[G0W0@r2SCAN (with r2SCAN's spin-orbit coupling added)] arsenopyrite-type FeAsSe: minimum vertical band gap from one-shot GW with spin-orbit coupling = 0.80 eV, calculated difference between the direct and fundamental band gaps (G0W0+SOC) = 0.06 eV
[r2SCAN+rVV10] La2ReO5 in I4/m, tetragonal: magnetization M = 0.00 μB per atom
[r2SCAN+rVV10] KPt2In2 in I4/mmm: volume = 23.2 Å³ per atom
[r2SCAN+rVV10] Cu2MnTe2 in P2/c, monoclinic: elastic shear modulus = 14 GPa, tensile modulus = 40 GPa
[r2SCAN meta-GGA] Ho6HfTa5N12 in P-62m, hexagonal: elastic shear modulus = 179 GPa, tensile modulus = 437 GPa
[r2SCAN meta-GGA] Zr36Ge17SbN18 in P-6m2, hexagonal: formation energy per atom = -1.27 eV atom⁻¹
[r2SCAN meta-GGA] (1 1 4)-oriented TiW2Re surface in Immm, orthorhombic: surface energy per unit area = 3.57 J m⁻²
[r2SCAN meta-GGA] Mn5Co2 in R-3m, rhombohedral: formation energy per atom = -0.13 eV atom⁻¹
[r2SCAN meta-GGA] Sc2NbAlB8 in P6/mmm, hexagonal: elastic shear modulus = 161 GPa, tensile modulus = 388 GPa
[HSE06 hybrid DFT] Sr3CdO4 in Pm-3m (remark: or more): HSE06 minimum direct CB1–CB2 splitting near the CBM = 3 eV
[r2SCAN meta-GGA] (1 0 2)-oriented HoCoC surface in P4_2/mmc, tetragonal: r²SCAN adsorption energy of H2O = -1.21 eV, r²SCAN adsorption energy of NH3 = -0.97 eV, E_ads(H2O) − E_ads(NH3) (r2SCAN) = -0.234 eV
[RPBE] AgIn in Pnma, (100) surface (remark: relaxed again to a volume 9% larger than its try's): CO adsorption energy (RPBE) = -0.02 eV, COOH adsorption energy (RPBE) = 0.26 eV, ΔE_CO* − ΔE_COOH* calculated with RPBE = -0.27 eV